a vacuum-separated HfO2 (-101) slab containing 8 cation layers and constructed from the monoclinic structure (space group P21/c) (1 added O (peroxo) per side per 35 Å² cell) was studied in r²SCAN+rVV10 (remark: not checked against measurements), where its surface stress along the cell's 5.18 Å edge (positive if tensile) equals 0.27 N/m, its surface stress perpendicular to the cell's 5.18 Å edge (positive if tensile) equals 2.58 N/m and its magnitude of the shear surface stress along the cell's 5.18 Å edge equals 0.00 N/m.